Simulation summary

At the PBEsol level, rhombohedral Ge3Si4C7 (R3m) shows an electron band mass of 0.43 m_0.
At the r²SCAN level, BaAgIn2 (R3m) shows an intrinsic resistivity at 300 K of 30 μΩ-cm.
According to PBEsol, Hf3ZrN4 (Pmm2) has an E_f of -1.9 eV/atom.
According to GAM, hexagonal AuCaSb (P6_3mc) (remark: doubtful: this method may have relaxed the cell to another structure than the given one) has a second-order elastic constant C33 of 46.07 GPa and a second-order elastic constant C44 of 15.76 GPa.
According to r²SCAN, triclinic Zn4SeS3Br4 (P1) has an electron band mass of 0.50 m_0.
At the PBEsol level, orthorhombic HgP2 (Pna2_1) shows an ε_∞ (isotropic average) of 13.23 and a static refractive index n(0) averaged over directions of 3.637.
At the PET-OMat-S (machine-learned potential) level, tetragonal AuPd3 (I4/mmm) shows a cell volume per atom of 16 Å3/atom.
At the HSE06 level, orthorhombic AlScN2 (Amm2) shows a ρ of 4.185 g cm⁻³, a mean nearest-neighbour distance of 2.043 Å, a lattice constant a of 4.326 Å, a b of 4.330 Å, a lattice parameter c of 12.70 Å and an average distance from the Al site to its 6 nearest neighbors of 2.127 Å.
At the PET-MAD-S 1.6 (machine-learned potential) level, tetragonal Sc4YLa3Sb4 (I4mm) (shear strain of +1.8% between the [001] and [100] directions) shows a min. optical phonon freq. at Γ (imag. as negative) of 69.63 cm⁻¹.
According to PBEsol, rhombohedral IrLiS2 (R-3m) has an E_f of -0.7 eV/atom.
According to MACE-MPA-0 (machine-learned potential), tetragonal CdZr2Sc2 (I4/mmm) has an E_f of -0.1 eV/atom.
At the HSE06 level, tetragonal Sn7Pd5 (I4mm) (-3% [100] uniaxial strain) shows a mean density of states in a window of roughly ±0.4 eV centred on E_F of 0.292 states/eV per atom, an elastic strain energy of 5.872 meV/atom and a uniaxial stress (tension positive) of -3.042 GPa.